First-principles data

- aqueous cleavage of the Si-O bond of Si(CH3)(OH)2-OSiH3 (a cluster model of a low-k organosilicate) by water (helped by F⁻), 3 extra explicit H2O, [etchant] = 1 M, associative pathway: ωB97M-V/SMD//B3LYP-D4 (remark: this method missed its lab check) electronic energy of the reactant complex relative to the separated reactants -56.2 kJ/mol, electronic energy of the first transition state relative to the separated reactants (Si-O forms) -1.1 kJ/mol, electronic energy of the intermediate relative to the separated reactants (adduct) -0.9 kJ/mol, electronic energy of the second transition state relative to the separated reactants (Si-O breaks and H transfer) 37.5 kJ/mol, electronic energy of the product complex relative to the separated reactants -50.0 kJ/mol
- the aqueous cleavage of the Si-N bond of Si(NH2)2(OH)-N(SiH3)2 (a cluster model of silicon nitride) by OH⁻, 3 further explicit waters, etchant at 1 mol/L, associative path: ωB97M-V/SMD//B3LYP-D4 (remark: this method missed its lab check) electronic energy of the reactant complex relative to the separated reactants -78.5 kJ/mol, electronic energy of the first transition state relative to the separated reactants (Si-O forms) -21.7 kJ/mol, electronic energy of the intermediate relative to the separated reactants (adduct) -65.4 kJ/mol, electronic energy of the second transition state relative to the separated reactants (Si-N breaks) -29.1 kJ/mol, electronic energy of the product complex relative to the separated reactants -89.9 kJ/mol
- wet-chemical oxidation of silicon by an aqueous HCl/H<sub>2</sub>O<sub>2</sub> mixture as modeled at the Si-Si bond of the Si(SiH<sub>3</sub>)F<sub>2</sub>-SiH<sub>3</sub> cluster, stepwise oxidation by 1 molar preassociated etchant with 3 added explicit waters: ωB97M-V/SMD//B3LYP-D4 (remark: this method missed its lab check) electronic energy of the reactant complex relative to the separated reactants -38.6 kJ/mol, electronic energy of the first transition state relative to the separated reactants (Si-O forms and H transfer) -3.2 kJ/mol, electronic energy of the intermediate relative to the separated reactants (adduct) -4.0 kJ/mol, electronic energy of the second transition state relative to the separated reactants (Si-O forms, Si-Si breaks, O-O breaks and H transfer) 26.5 kJ/mol, electronic energy of the product complex relative to the separated reactants -599.5 kJ/mol
- F⁻-induced Ti–O bond scission in the TiO<sub>2</sub> model cluster Ti(OH)<sub>3</sub>-OTi(OH)<sub>3</sub> in water, microsolvated by 3 extra waters, 1 mol/L etchant, metal binds the entering ligand first: ωB97M-V/SMD//B3LYP-D4 (remark: this method missed its lab check; includes the metal's uptake of water; the metal may hold too few waters; forms with a further bridge, which can be much lower, were left out) electronic energy of the reactant complex relative to the separated reactants -78.7 kJ/mol, electronic energy of the first transition state relative to the separated reactants (Ti-F forms) -68.2 kJ/mol, electronic energy of the intermediate relative to the separated reactants (with the bond whole and a new group other than water on the metal) -112.8 kJ/mol, electronic energy of the second transition state relative to the separated reactants (Ti-O breaks) -64.1 kJ/mol, electronic energy of the product complex relative to the separated reactants -73.6 kJ/mol
- the aqueous cleavage of the Si-O bond of Si(C2H5)(OH)2-OSiH3 (a cluster model of a low-k film or a silane's monolayer) by acid hydrolysis with H3O⁺, 3 further explicit waters, etchant at 1 mol/L, associative path: ωB97M-V/SMD//B3LYP-D4 (remark: this method missed its lab check; probably too high, as the hydronium must stay beside the bond) electronic energy of the reactant complex relative to the separated reactants -39.7 kJ/mol, electronic energy of the first transition state relative to the separated reactants (Si-O forms and 2 H transfers) 21.2 kJ/mol, electronic energy of the intermediate relative to the separated reactants (adduct) 18.6 kJ/mol, electronic energy of the second transition state relative to the separated reactants (Si-O breaks and H transfer) 26.0 kJ/mol, electronic energy of the product complex relative to the separated reactants -17.4 kJ/mol
- cleavage of the Si–N bond by H<sub>3</sub>PO<sub>4</sub> in water for the Si(CH<sub>3</sub>)(OH)<sub>2</sub>-NHSiH<sub>3</sub> cluster model of SiCN, 3 extra explicit H2O, [etchant] = 1 M, associative pathway: ωB97M-V/SMD//B3LYP-D4 (remark: this method missed its lab check) electronic energy of the reactant complex relative to the separated reactants -58.2 kJ/mol, electronic energy of the first transition state relative to the separated reactants (Si-O forms) -34.2 kJ/mol, electronic energy of the intermediate relative to the separated reactants (adduct) -69.6 kJ/mol, electronic energy of the second transition state relative to the separated reactants (Si-N breaks) -60.5 kJ/mol, electronic energy of the product complex relative to the separated reactants -116.6 kJ/mol
- Ge-O bond breaking by OH⁻(aq) in GeO<sub>2</sub> modeled as a Ge(OH)F<sub>2</sub>-OGe(OH)<sub>3</sub> cluster, 3 extra explicit H2O, [etchant] = 1 M, associative pathway: ωB97M-V/SMD//B3LYP-D4 (remark: this method missed its lab check) electronic energy of the reactant complex relative to the separated reactants -133.2 kJ/mol, electronic energy of the first transition state relative to the separated reactants (Ge-O forms) -113.3 kJ/mol, electronic energy of the first intermediate relative to the separated reactants (adduct) -111.5 kJ/mol, electronic energy of the second transition state relative to the separated reactants (H transfer) -102.3 kJ/mol, electronic energy of the second intermediate relative to the separated reactants (adduct) -129.5 kJ/mol, electronic energy of the third transition state relative to the separated reactants (2 H transfers) -113.0 kJ/mol
- the aqueous cleavage of the Si-Si bond of SiH2(OH)-Si(GeH3)3 (a cluster model of SiGe) by HF, 3 further explicit waters, etchant at 1 mol/L, associative path: ωB97M-V/SMD//B3LYP-D4 (remark: this method missed its lab check) electronic energy of the reactant complex relative to the separated reactants -37.0 kJ/mol, electronic energy of the first transition state relative to the separated reactants (Si-F forms and 2 H transfers) -10.4 kJ/mol, electronic energy of the first intermediate relative to the separated reactants (adduct) -17.1 kJ/mol, electronic energy of the second transition state relative to the separated reactants (Si-Si breaks) -2.0 kJ/mol, electronic energy of the second intermediate relative to the separated reactants (with the bond broken and a new group on the center) -10.6 kJ/mol, electronic energy of the third transition state relative to the separated reactants (2 H transfers) 3.3 kJ/mol
- the aqueous oxidation of the Si-H bond of Si(OSiH3)(SiH3)(OH)-H (a cluster model of silicon with oxygen) by HO2⁻, 3 further explicit waters, etchant at 1 mol/L, multistep oxidation: ωB97M-V/SMD//B3LYP-D4 (remark: this method missed its lab check) electronic energy of the reactant complex relative to the separated reactants -72.0 kJ/mol, electronic energy of the first transition state relative to the separated reactants (Si-O forms) -52.8 kJ/mol, electronic energy of the intermediate relative to the separated reactants (adduct) -74.4 kJ/mol, electronic energy of the product complex relative to the separated reactants -532.2 kJ/mol
- the aqueous cleavage of the Si-Ge bond of SiH2(GeH3)-GeH3 (a cluster model of SiGe) by HO2⁻ (keeping its O-O bond), 3 further explicit waters, etchant at 1 mol/L, associative path: ωB97M-V/SMD//B3LYP-D4 (remark: this method missed its lab check) electronic energy of the reactant complex relative to the separated reactants -26.3 kJ/mol, electronic energy of the first transition state relative to the separated reactants (Si-O forms) -28.1 kJ/mol, electronic energy of the first intermediate relative to the separated reactants (adduct) -39.4 kJ/mol, electronic energy of the second intermediate relative to the separated reactants (with the bond broken and a new group on the center) -26.2 kJ/mol, electronic energy of the third transition state relative to the separated reactants (H transfer) -0.3 kJ/mol, electronic energy of the product complex relative to the separated reactants -99.0 kJ/mol
- cleavage of the In–As bond by HF in water for the InCl<sub>2</sub>(H<sub>2</sub>O)-AsH<sub>2</sub> cluster model of InAs, microsolvated by 3 extra waters, 1 mol/L etchant, metal binds the entering ligand first: ωB97M-V/SMD//B3LYP-D4 (remark: this method missed its lab check; includes the metal's uptake of water; the metal may hold too few waters) electronic energy of the reactant complex relative to the separated reactants -44.4 kJ/mol, electronic energy of the first transition state relative to the separated reactants (In-F forms and H transfer) -25.8 kJ/mol, electronic energy of the first intermediate relative to the separated reactants (with the bond whole and a new group other than water on the metal) -45.2 kJ/mol, electronic energy of the second transition state relative to the separated reactants (H transfer) 19.6 kJ/mol, electronic energy of the second intermediate relative to the separated reactants (with the bond whole and a new group other than water on the metal) -44.6 kJ/mol, electronic energy of the product complex relative to the separated reactants -34.1 kJ/mol
- Si nitride Si-N bond cleavage by HF<sub>2</sub>⁻ (Si(NH<sub>2</sub>)<sub>3</sub>-NHSiF<sub>3</sub> cluster, aqueous phase), 3 extra explicit H2O, [etchant] = 1 M, associative pathway: ωB97M-V/SMD//B3LYP-D4 (remark: this method missed its lab check) electronic energy of the reactant complex relative to the separated reactants -46.6 kJ/mol, electronic energy of the first transition state relative to the separated reactants (Si-F forms) -30.4 kJ/mol, electronic energy of the first intermediate relative to the separated reactants (adduct) -117.4 kJ/mol, electronic energy of the second transition state relative to the separated reactants (2 H transfers) -18.4 kJ/mol, electronic energy of the second intermediate relative to the separated reactants (adduct) -30.0 kJ/mol, electronic energy of the third transition state relative to the separated reactants (Si-N breaks and H transfer) -19.1 kJ/mol
- the aqueous cleavage of the Si-O bond of Si(OH)3-OAl(OH)3⁻ (a cluster model of a silicate of Al) by H3PO4, 3 further explicit waters, etchant at 1 mol/L, associative path: ωB97M-V/SMD//B3LYP-D4 (remark: this method missed its lab check; includes the metal's uptake of water; the metal may hold too few waters; forms with a further bridge, which can be much lower, were left out) electronic energy of the reactant complex relative to the separated reactants -106.6 kJ/mol, electronic energy of the first transition state relative to the separated reactants (Si-O forms) -28.5 kJ/mol, electronic energy of the first intermediate relative to the separated reactants (adduct) -44.3 kJ/mol, electronic energy of the second transition state relative to the separated reactants (H transfer) -27.0 kJ/mol, electronic energy of the second intermediate relative to the separated reactants (adduct) -45.2 kJ/mol, electronic energy of the third transition state relative to the separated reactants (Si-O breaks) -38.1 kJ/mol
- breaking of the silicon–silicon bond in SiH<sub>2</sub>(OH)-Si(SiH<sub>3</sub>)<sub>2</sub>GeH<sub>3</sub> (a molecular model of SiGe) by the HF<sub>2</sub>⁻ ion in water, 3 extra explicit H2O, [etchant] = 1 M, associative pathway: ωB97M-V/SMD//B3LYP-D4 (remark: this method missed its lab check) electronic energy of the reactant complex relative to the separated reactants -39.8 kJ/mol, electronic energy of the first intermediate relative to the separated reactants (adduct) -8.3 kJ/mol, electronic energy of the second transition state relative to the separated reactants (Si-F forms, Si-O breaks and H transfer) 11.5 kJ/mol, electronic energy of the second intermediate relative to the separated reactants (adduct) -53.8 kJ/mol, electronic energy of the third transition state relative to the separated reactants (Si-Si breaks and H transfer) -4.5 kJ/mol, electronic energy of the third intermediate relative to the separated reactants (with the bond broken and a new group on the center) -47.5 kJ/mol
- H<sub>3</sub>PO<sub>4</sub>-induced splitting of the Si–N bond in a water-solvated silicon nitride cluster (Si(NHSiH<sub>3</sub>)(NH<sub>2</sub>)<sub>2</sub>-NH<sub>2</sub>), 3 extra explicit H2O, [etchant] = 1 M, associative pathway: ωB97M-V/SMD//B3LYP-D4 (remark: this method missed its lab check) electronic energy of the reactant complex relative to the separated reactants -84.9 kJ/mol, electronic energy of the first transition state relative to the separated reactants (Si-O forms) -67.9 kJ/mol, electronic energy of the first intermediate relative to the separated reactants (adduct) -93.9 kJ/mol, electronic energy of the second transition state relative to the separated reactants (2 H transfers) -84.8 kJ/mol, electronic energy of the second intermediate relative to the separated reactants (adduct) -152.9 kJ/mol, electronic energy of the third transition state relative to the separated reactants (H transfer) -126.0 kJ/mol
- the aqueous cleavage of the In-O bond of In(OH)2(H2O)-OIn(OH)2(H2O) (a cluster model of In2O3) by HO2⁻ (keeping its O-O bond), 3 further explicit waters, etchant at 1 mol/L, a path on which the metal first binds the new group: ωB97M-V/SMD//B3LYP-D4 (remark: this method missed its lab check; includes the metal's uptake of water; the metal may hold too few waters; forms with a further bridge, which can be much lower, were left out) electronic energy of the reactant complex relative to the separated reactants -132.8 kJ/mol, electronic energy of the first intermediate relative to the separated reactants (with the bond whole and a new group other than water on the metal) -138.7 kJ/mol, electronic energy of the second transition state relative to the separated reactants (2 H transfers) -116.6 kJ/mol, electronic energy of the second intermediate relative to the separated reactants (with the bond whole and a new group other than water on the metal) -149.0 kJ/mol, electronic energy of the third transition state relative to the separated reactants (In-O breaks) -109.2 kJ/mol, electronic energy of the product complex relative to the separated reactants -115.3 kJ/mol
- hydrolysis of the In–N bond in the InN cluster model In(OH)F(H<sub>2</sub>O)-NHIn(OH)<sub>2</sub>(H<sub>2</sub>O) by H2O in aqueous solution, hydrolyzed in pure water, 3 more waters included explicitly: ωB97M-V/SMD//B3LYP-D4 (remark: this method missed its lab check; includes the metal's uptake of water; the metal may hold too few waters; forms with a further bridge, which can be much lower, were left out) electronic energy of the reactant complex relative to the separated reactants -102.5 kJ/mol, electronic energy of the transition state relative to the separated reactants (In-N breaks) -34.9 kJ/mol, electronic energy of the product complex relative to the separated reactants -116.1 kJ/mol
- cleavage of the Ge–Si bond by HF in water for the Ge(SiH<sub>3</sub>)(OH)<sub>2</sub>-SiH<sub>3</sub> cluster model of SiGe, 3 extra explicit H2O, [etchant] = 1 M, associative pathway: ωB97M-V/SMD//B3LYP-D4 (remark: this method missed its lab check) electronic energy of the reactant complex relative to the separated reactants -41.4 kJ/mol, electronic energy of the first transition state relative to the separated reactants (Ge-F forms and 2 H transfers) -1.9 kJ/mol, electronic energy of the first intermediate relative to the separated reactants (adduct) -7.0 kJ/mol, electronic energy of the second transition state relative to the separated reactants (Ge-Si breaks) 92.0 kJ/mol, electronic energy of the second intermediate relative to the separated reactants (with the bond broken and a new group on the center) 91.3 kJ/mol, electronic energy of the third transition state relative to the separated reactants (2 H transfers) 100.4 kJ/mol
- water-induced splitting of the Si–N linkage of Si(OH)<sub>3</sub>-NH<sub>2</sub> (a molecular model of silicon nitride) in aqueous media, associative route in pure H₂O, 4 explicit waters in addition to the reactants: ωB97M-V/SMD//B3LYP-D4 (remark: this method missed its lab check) electronic energy of the reactant complex relative to the separated reactants -56.4 kJ/mol, electronic energy of the first transition state relative to the separated reactants (Si-O forms and H transfer) -10.0 kJ/mol, electronic energy of the first intermediate relative to the separated reactants (adduct) -15.9 kJ/mol, electronic energy of the second transition state relative to the separated reactants (2 H transfers) -13.0 kJ/mol, electronic energy of the second intermediate relative to the separated reactants (adduct) -79.1 kJ/mol, electronic energy of the third transition state relative to the separated reactants (Si-N breaks) -57.2 kJ/mol
- the aqueous cleavage of the Si-Si bond of SiH(SiH3)2-SiH3 (a cluster model of silicon) by water (helped by H3PO4), 3 further explicit waters, etchant at 1 mol/L, associative path: ωB97M-V/SMD//B3LYP-D4 (remark: this method missed its lab check) electronic energy of the reactant complex relative to the separated reactants -29.9 kJ/mol, electronic energy of the first transition state relative to the separated reactants (Si-O forms and 2 H transfers) 86.0 kJ/mol, electronic energy of the intermediate relative to the separated reactants (adduct) 84.4 kJ/mol, electronic energy of the second transition state relative to the separated reactants (Si-Si breaks and H transfer) 107.2 kJ/mol, electronic energy of the product complex relative to the separated reactants -76.1 kJ/mol
- H<sub>3</sub>PO<sub>4</sub> attack on SiH(OH)<sub>2</sub>–OSiH<sub>3</sub> (molecular model of hydridosilsesquioxane) in water with cleavage of the Si–O bond, 3 extra explicit H2O, [etchant] = 1 M, associative pathway: ωB97M-V/SMD//B3LYP-D4 (remark: this method missed its lab check) electronic energy of the reactant complex relative to the separated reactants -47.3 kJ/mol, electronic energy of the first transition state relative to the separated reactants (Si-O forms) -20.0 kJ/mol, electronic energy of the first intermediate relative to the separated reactants (adduct) -23.0 kJ/mol, electronic energy of the second transition state relative to the separated reactants (H transfer) 7.5 kJ/mol, electronic energy of the second intermediate relative to the separated reactants (adduct) 0.4 kJ/mol, electronic energy of the third transition state relative to the separated reactants (Si-O breaks) 3.9 kJ/mol
- NH<sub>3</sub>-promoted Si–N hydrolysis of the silicon nitride model cluster Si(NH<sub>2</sub>)<sub>2</sub>F-NHSiH<sub>3</sub> in water, 3 extra explicit H2O, [etchant] = 1 M, associative pathway: ωB97M-V/SMD//B3LYP-D4 (remark: this method missed its lab check) electronic energy of the reactant complex relative to the separated reactants -37.2 kJ/mol, electronic energy of the first transition state relative to the separated reactants (Si-O forms and H transfer) -23.1 kJ/mol, electronic energy of the first intermediate relative to the separated reactants (adduct) -57.3 kJ/mol, electronic energy of the second transition state relative to the separated reactants (H transfer) -43.4 kJ/mol, electronic energy of the second intermediate relative to the separated reactants (adduct) -98.0 kJ/mol, electronic energy of the third transition state relative to the separated reactants (H transfer) -72.3 kJ/mol
- hydrolysis of the Si–O bond in the SiO<sub>2</sub> cluster model SiF<sub>3</sub>-OSiF<sub>3</sub> by H2O in aqueous solution, associative route in pure H₂O, 3 explicit waters in addition to the reactants: ωB97M-V/SMD//B3LYP-D4 (remark: this method missed its lab check) electronic energy of the reactant complex relative to the separated reactants -33.0 kJ/mol, electronic energy of the first transition state relative to the separated reactants (Si-O forms) -33.1 kJ/mol, electronic energy of the first intermediate relative to the separated reactants (adduct) -60.7 kJ/mol, electronic energy of the second transition state relative to the separated reactants (H transfer) -56.1 kJ/mol, electronic energy of the second intermediate relative to the separated reactants (adduct) -66.8 kJ/mol, electronic energy of the third transition state relative to the separated reactants (Si-O breaks and H transfer) -30.5 kJ/mol
- Si–Sn bond oxidation in Si(OH)<sub>3</sub>-SnH<sub>3</sub> (SiGeSn cluster model) by aqueous H<sub>2</sub>O<sub>2</sub>, extra explicit H2O: 3, etchant: 1 mol/L, reaction type: multistep oxidation: ωB97M-V/SMD//B3LYP-D4 (remark: this method missed its lab check) electronic energy of the reactant complex relative to the separated reactants -42.9 kJ/mol, electronic energy of the first intermediate relative to the separated reactants (adduct) -9.0 kJ/mol, electronic energy of the second transition state relative to the separated reactants (Si-Sn breaks and H transfer) 9.1 kJ/mol, electronic energy of the second intermediate relative to the separated reactants (with the bond broken and a new group on the center) -20.8 kJ/mol, electronic energy of the third transition state relative to the separated reactants (Sn-O forms, O-O breaks and H transfer) 12.3 kJ/mol, electronic energy of the product complex relative to the separated reactants -522.0 kJ/mol
- aqueous oxidation of the Si-H bond of SiH(SiH3)2-H (a cluster model of silicon) by H2O2 with F⁻, stepwise oxidation by 1 molar preassociated etchant with 3 added explicit waters: ωB97M-V/SMD//B3LYP-D4 (remark: this method missed its lab check) electronic energy of the reactant complex relative to the separated reactants -19.3 kJ/mol, electronic energy of the first transition state relative to the separated reactants (Si-F forms) 16.4 kJ/mol, electronic energy of the intermediate relative to the separated reactants (adduct) 6.1 kJ/mol, electronic energy of the second transition state relative to the separated reactants (H-O forms, Si-H breaks, O-O breaks and H transfer) 87.9 kJ/mol, electronic energy of the product complex relative to the separated reactants -442.9 kJ/mol
- Si nitride Si-N bond cleavage by H<sub>2</sub>F<sub>3</sub>⁻ (Si(NH<sub>2</sub>)<sub>3</sub>-N(SiH<sub>3</sub>)<sub>2</sub> cluster, aqueous phase), 3 extra explicit H2O, [etchant] = 1 M, associative pathway: ωB97M-V/SMD//B3LYP-D4 (remark: this method missed its lab check) electronic energy of the reactant complex relative to the separated reactants -67.4 kJ/mol, electronic energy of the first transition state relative to the separated reactants (Si-F forms) -57.9 kJ/mol, electronic energy of the first intermediate relative to the separated reactants (adduct) -108.8 kJ/mol, electronic energy of the second transition state relative to the separated reactants (H transfer) -85.2 kJ/mol, electronic energy of the second intermediate relative to the separated reactants (adduct) -88.0 kJ/mol, electronic energy of the third transition state relative to the separated reactants (Si-N breaks) -63.8 kJ/mol
- the aqueous cleavage of the Si-O bond of Si(OSiH3)3-OSiH3 (a cluster model of SiO2) by H3PO4, 3 further explicit waters, etchant at 1 mol/L, associative path: ωB97M-V/SMD//B3LYP-D4 (remark: this method missed its lab check) electronic energy of the reactant complex relative to the separated reactants -39.1 kJ/mol, electronic energy of the first transition state relative to the separated reactants (Si-O forms) -21.4 kJ/mol, electronic energy of the first intermediate relative to the separated reactants (adduct) -27.4 kJ/mol, electronic energy of the second transition state relative to the separated reactants (H transfer) -8.4 kJ/mol, electronic energy of the second intermediate relative to the separated reactants (adduct) -10.0 kJ/mol, electronic energy of the third transition state relative to the separated reactants (Si-O breaks) -8.6 kJ/mol
- hydrolysis of the Si–Ge bond in the SiGe cluster model SiF<sub>3</sub>-GeH<sub>3</sub> by H2O in aqueous solution, associative route in pure H₂O, 3 explicit waters in addition to the reactants: ωB97M-V/SMD//B3LYP-D4 (remark: this method missed its lab check) electronic energy of the reactant complex relative to the separated reactants -22.1 kJ/mol, electronic energy of the first transition state relative to the separated reactants (Si-O forms and H transfer) 10.0 kJ/mol, electronic energy of the intermediate relative to the separated reactants (adduct) -36.4 kJ/mol, electronic energy of the second transition state relative to the separated reactants (Si-Ge breaks and 2 H transfers) 37.3 kJ/mol, electronic energy of the product complex relative to the separated reactants -119.5 kJ/mol
- the aqueous cleavage of the Nb-O bond of NbO(OH)2-ONbO(OH)2 (a cluster model of Nb2O5) by acid hydrolysis with H3O⁺, 3 further explicit waters, etchant at 1 mol/L, hydrolysis: ωB97M-V/SMD//B3LYP-D4 (remark: this method missed its lab check; includes the metal's uptake of water; the metal may hold too few waters; forms with a further bridge, which can be much lower, were left out) electronic energy of the reactant complex relative to the separated reactants -102.1 kJ/mol, electronic energy of the transition state relative to the separated reactants (Nb-O breaks) -51.9 kJ/mol, electronic energy of the product complex relative to the separated reactants -49.3 kJ/mol
- the aqueous oxidation of the Ge-Si bond of GeH2(SiH3)-SiH3 (a cluster model of SiGe) by HO2⁻, 6 further explicit waters, etchant at 1 mol/L, multistep oxidation: ωB97M-V/SMD//B3LYP-D4 (remark: this method missed its lab check) electronic energy of the reactant complex relative to the separated reactants -28.0 kJ/mol, electronic energy of the first transition state relative to the separated reactants (Si-O forms) -20.8 kJ/mol, electronic energy of the intermediate relative to the separated reactants (with the bond whole) -40.7 kJ/mol, electronic energy of the second transition state relative to the separated reactants (Ge-O forms, Ge-Si breaks, O-O breaks and H transfer) -0.2 kJ/mol, electronic energy of the product complex relative to the separated reactants -477.3 kJ/mol
- the aqueous cleavage of the Nb-N bond of NbO(OH)2-NHNbO(OH)2 (a cluster model of the oxidised surface of a nitride of Nb) by HF2⁻, 3 further explicit waters, etchant at 1 mol/L, a path on which the metal first binds the new group: ωB97M-V/SMD//B3LYP-D4 (remark: this method missed its lab check; includes the metal's uptake of water; the metal may hold too few waters; forms with a further bridge, which can be much lower, were left out) electronic energy of the reactant complex relative to the separated reactants -135.0 kJ/mol, electronic energy of the first transition state relative to the separated reactants (Nb-F forms) -106.2 kJ/mol, electronic energy of the first intermediate relative to the separated reactants (with the bond whole and a new group other than water on the metal) -197.8 kJ/mol, electronic energy of the second transition state relative to the separated reactants (Nb-F forms) -188.1 kJ/mol, electronic energy of the second intermediate relative to the separated reactants (with the bond whole and a new group other than water on the metal) -208.7 kJ/mol, electronic energy of the product complex relative to the separated reactants -225.5 kJ/mol
- hydrolysis of the In–P bond in the InP cluster model In(OH)<sub>2</sub>(H<sub>2</sub>O)-PH<sub>2</sub> by H2O in aqueous solution, hydrolyzed in pure water, 4 more waters included explicitly: ωB97M-V/SMD//B3LYP-D4 (remark: this method missed its lab check; includes the metal's uptake of water; the metal may hold too few waters) electronic energy of the reactant complex relative to the separated reactants -78.9 kJ/mol, electronic energy of the first transition state relative to the separated reactants (3 H transfers) 28.0 kJ/mol, electronic energy of the intermediate relative to the separated reactants (with the bond whole and no new group other than water on the metal) -30.5 kJ/mol, electronic energy of the product complex relative to the separated reactants -34.5 kJ/mol